Calculated properties

Compound  Symmetry  System  Method  Remark  Result
hydroxylated monoclinic ZrO2(-111), with 4.5 bridging OH per nm²  -  reaction O-Zr(C5H5)(NMe2)2* → O-ZrH(C5H5)(NMe2)* + MeN=CH2 (β-hydride elimination; following O-H* + ZrCp(NMe2)3 → O-Zr(C5H5)(NMe2)2* + HNMe2; the grafted Zr is bonded to two O of the surface), 1.33 nm² cell  r2SCAN+rVV10  the saddle may be that of another motion  ZPE correction to the barrier -0.15 eV
AbbA BcA-stacked SnSSe/GaSe heterobilayer with SnSSe on top (S-Sn-Se from the bottom)  -  anion positions in capital letters, lowest plane first, strained to remove the lattice mismatch  r2SCAN+rVV10  not checked against measurements  interlayer distance between facing atomic planes 3.146 Å; electrostatic potential difference (vacuum above minus vacuum below) 196.9 mV; in-plane rigid-layer mode frequency 15.5 cm-1; layer-breathing mode (LBM) frequency for rigid layers 27.0 cm-1; Δn_e transferred from the lower to the upper layer 3.60 ×10¹² cm⁻²
4H-SiC  P63mc  Be_Si-Ti_Si complex, 4H polytype, charge 0, spin 1, on the hexagonal site of Si and the quasi-cubic site of Si, about Cs symmetry, nucleus: Be with 4 C at 1.79 to 2.05 Å, part of the defect, 2.04 Å from the atom with the most spin  r2SCAN on HSE06 geometries  -  ⁹Be isotropic hyperfine interaction constant a 5.01 MHz; dipolar hyperfine coupling constant T of ⁹Be (A∥ = a_iso + 2T) 0.65 MHz; ⁹Be nuclear quadrupolar coupling constant C_Q -1.20 MHz; spin density integrated over the atom's Voronoi cell 0.096 electrons
H/GaN(0001), with the reaction site excluded from the H coverage  -  reaction H2O(g) + CH3* → OH* + CH4(g) (exchange with a surface group; the molecule's H atom bonds to the surface group's C atom, and the rest of the molecule stays on the surface) at a surface Ga atom, H-covered to 0.75 monolayer, next to an H-covered Ga, 1.05 nm² periodic surface cell  HSE06-D3(BJ)//r2SCAN+rVV10  not checked against measurements  barrier height referenced to the adsorbed state 0.91 eV; transition state energy with respect to the isolated reactants -0.42 eV; backward barrier from the adsorbed products 0.46 eV
reaction Ni(acac)* → Ni* + acac* on Ni/Si-terminated NiSi(010) (axes b < a < c)  -  acac: acetylacetonate  r2SCAN+rVV10//rev-vdW-DF2  the same calculation in rev-vdW-DF2 missed its lab check; the surface itself rearranges; no saddle was found on the path  peak energy of the proposed reaction pathway with respect to the adsorbed reactant 0.69 eV
dissociation of adsorbed RuH2(PF3) into adsorbed RuH(PF3) and H on the Al/Ru-terminated RuAl(110) surface  -  -  RPBE//rev-vdW-DF2  a ligand is bound by another atom than usual  barrier height from the adsorbed reactant to the transition state 0.10 eV
GaP  -  Pt_Ga, M_tot = 1 μ_B at q = -2, M_tot = 0 μ_B at q = -3  HISS + one-dimensional multiphonon theory with HSE06 coupling  such values missed their lab check badly, and real capture can be far faster  direct multiphonon electron capture cross-section at room temperature, charge state -2 2.1e-18 cm²
Ru(0001), with a full layer of H in fcc hollows  -  C atom (in a molecule with no bond to the surface; bonded to H, 2 C and Ru; one of 8 alike) of intact adsorbed Ru(EtCp)2, coverage 0.99 per nm²  RPBE ΔSCF on r2SCAN+rVV10 geometries  not checked against measurements; the hole is probably overscreened in this small cell  core-level C 1s binding-energy shift (relative to C bonded to H, 2 C and Ru in gaseous Ru(EtCp)2, a mean over 8 such atoms, after adding the adsorbate-free surface's work function) -0.54 eV